Computed values

Formula  Symmetry  Case  Theory  Remark  Result
BaSrIrMg  R3m, #160  (0001) plane strained biaxially by +2.4%, remaining dimensions unchanged  MACE-MPA-0 (machine-learned potential)  -  strain energy 9.985 meV/atom; direction-averaged in-plane stress σip (positive for tension) 1.697 GPa
Be3HgTe4  P-43m, #215  -  HSE06  -  elastic stiffness c44 37.54 GPa; polycrystalline Poisson's ratio ν (Hill average) 0.265; polycrystalline longitudinal sound velocity 3.987 km/s; aggregate shear-wave velocity VS 2.255 km/s; θD^el 254.2 K
Hg3Sn3Se4Te2  C2/m, #12  -  PET-OMAD-S (machine-learned potential)  -  ΔHf -0.23 eV atom⁻¹
Lu3RuGa2Zn3  P-62m  -  HSE06  -  theoretical band gap 0.00 eV
Co2BC3  Fmmm, #69  -  LDA  doubtful: it includes the strain energy of another functional's geometry  ΔHf 0.26 eV atom⁻¹
ordered Ga1.5Al1.5N2Sb  P3m1, #156  -  PBEsol  -  refractive index at a wavelength of 193 nm 1.369
LuHI2  P63/mmc, #194  using the LaHI2 cell parameters  r2SCAN-L  -  conduction-band effective mass 0.74 m_e
PbSnSe2  P-1  -  HSE06  -  theoretical smallest valence-to-conduction band gap at the same k-point 1.126 eV
Rh3Co4Pt  Pmm2, #25  -  PBEsol  -  theoretical band gap 0.00 eV
Gd2Li2In  P4/mbm, #127  -  MACE-MPA-0 (machine-learned potential)  -  frequency of the lowest Γ-point optical mode (negative values denote imaginary frequencies) 42.76 cm^-1
VCo2Pb  Fm-3m, #225  -  r²SCAN  -  bulk modulus 172 GPa
Ti2Pt3Rh3  R-3m  -  WC  -  electronic DOS in a window of about ±0.2 eV centered on the Fermi energy 0.594 states/eV per atom